compound, space group, system, theory, atomic volume [Å³/atom]
Pb3HfTi2O9, Cmmm, at 2 GPa, r2SCAN, 12.7
monoclinic MoNTi, C2, -, PBEsol, 11.8
orthorhombic ordered Ga₂S₁.₅Te₁.₅, Immm, -, PBE, 22.9
trigonal SSeW, P-3m1, (0001) in-plane biaxial strain of +2%, PBE+D3(BJ), 19.2